## β2(2×4) GaAs (001) slab with an otherwise bare surface, reaction C(CH3)3* → H* + CH2C(CH3)2(g) (β-hydride elimination; the group's β H atom goes to the Ga atom that bore the alkyl) at a threefold atom at the trench's edge and the dimer atom that it bears (Ga-C(CH3)3 and bare As), 2.55 nm² cell
r2SCAN+rVV10 results
length of the new H-Ga bond in the product: 1.55 Å